DFT results

Compound & Space group & Case & Method & Remark & Calculated smallest direct gap [eV] \\
\hline
NaGeSb & P6$_{3}$mc & +2% biaxial strain in the (0001) plane & HSEsol+SOC & doubtful: the gap is so narrow that the bands may be crossed or inverted & 0.517 \\